{"formula": "free-standing (-111) slab of monoclinic (P21/c) Hf0.5Zr0.5O2 with 8 cation layers", "case": "alternating Hf/Zr layers, 4 substitution(s) of 2 F for one O per 44 Å² cell on each side", "xc": "r²SCAN+rVV10", "remark": "not checked against measurements", "percent change in the distance between cation planes 7 and 8 with respect to the bulk (counting from the side with the higher vacuum level) [%]": 5.0}
{"formula": "the transition state of the gas-phase ligand exchange Pt(MeCp)(CH3)3 + SiH2Cl2 → PtH(MeCp)(CH3)2 + SiHCl2CH3", "case": "singlet path", "xc": "ωB97X-D3(BJ)", "magnitude of the imaginary wavenumber [cm^-1]": 58, "internuclear distance R(Pt–Si) of the additional bond between the two reactant fragments [Å]": 2.42, "Mayer bond index of the additional Pt–Si bond joining the two reactants": 0.53, "sum of Hirshfeld charges on the atoms of the first reactant [e]": 0.00}
{"formula": "calcium iridium boride CaIr2B2", "sg": "Fddd", "case": "relaxed using the r2SCAN functional, a the shortest axis and c the longest", "xc": "HSE06 + Boltzmann transport with a constant relaxation time", "remark": "the same calculation in r2SCAN missed its lab check on Hall coefficients for a constant mean free path; the mean Hall coefficient's sign depends on the scattering that is assumed; so anisotropic that a polycrystal's value can lie far from the mean", "ordinary Hall effect (OHE) coefficient in a weak a-axis magnetic field at 295 K (negative for electrons) [×10⁻¹⁰ m³/C]": 8.42, "normal Hall coefficient at 295 K (low field along b, negative for n-type conduction) [×10⁻¹⁰ m³/C]": 0.781, "295 K low-field ordinary Hall coefficient (B along c, electrons negative, holes positive) [×10⁻¹⁰ m³/C]": -16.7, "orientation-averaged normal Hall coefficient at 295 K (low field, negative for n-type conduction) [×10⁻¹⁰ m³/C]": -2.49}
{"formula": "isolated neutral C–Te atom pair", "case": "pair energy minus the sum of the isolated-atom energies, lowest state found", "xc": "scalar-relativistic MP2", "remark": "not checked against measurements", "pair interaction energy at an interatomic distance of 1.6 Å [eV]": -3.220, "pair interaction energy at an interatomic distance of 1.8 Å [eV]": -5.099}
{"formula": "Cu(100) with adsorbed SiH2Cl2 and no other surface species or termination layer", "case": "molecularly adsorbed at 0.99 per nm²", "xc": "rev-vdW-DF2", "remark": "at best metastable, as a reacted form is lower in r2SCAN+rVV10", "shortest bond from adsorbate Si to surface Cu [Å]": 2.41}
{"formula": "one N2 molecule on free-standing graphene with a ten-atom hole (two fused rings) whose 8 rim atoms each carry one H", "xc": "transition-state theory on RPBE-D3(0) on r²SCAN+rVV10 geometries", "remark": "not checked against measurements; rough, by a factor of ten or more; no tunnelling", "log₁₀ of the per-pore translocation rate in s⁻¹ from gas at 25 °C and 1 bar": 5.8, "log₁₀ of the per-pore translocation rate in s⁻¹ from gas at 400 °C and 1 bar": 6.2}
{"formula": "reactant complex of the gas-phase reaction Ru(chd)(CO)2 + cyclo[NHSiH2NHSiH2] → RuH(cyclo[NSiH2NHSiH2])(chd)(CO)2", "case": "singlet; second reactant: a molecular model of a silazane ring of two Si; surface modeled: silicon nitride; chd: 1,3-cyclohexadiene", "xc": "ωB97X-D3(BJ)", "hydrogen–nitrogen distance for the bond that the reaction cleaves [Å]": 1.00, "Mayer bond order (MBO) of the H–N bond cleaved during the reaction": 0.94, "Ru–H separation for the bond created by the reaction [Å]": 3.96, "bond order (Mayer) of the Ru–H bond formed on going from reactants to products": 0.00, "Ru–N separation for the bond created by the reaction [Å]": 3.61, "bond order (Mayer) of the Ru–N bond formed on going from reactants to products": 0.02}
{"formula": "initially bare Al(110), after adsorbing 13.3 N per nm²", "case": "removal of one surface atom as Al(g), 0.90 nm² cell", "xc": "r²SCAN+rVV10", "remark": "not checked against measurements; a rebuilt layer, which a real surface needn't reach; an upper bound", "lowest-energy removal cost among the sites examined, any ligands taken off the surface [eV]": 3.77}